Simulation summary

Task: estimate the DFT-PBE result for MoW5N6 (P-6m2) (at p = 10 GPa).
Answer: density of states within about 0.4 eV of the Fermi level 0.515 states/eV per atom